compound; symmetry; theory; conduction-band effective mass [mₑ]
TiHf₂S₃Se₃; No. 146; r²SCAN+rVV10; 0.65
CaMg2CdSe4; Fmmm; SCAN+rVV10; 0.32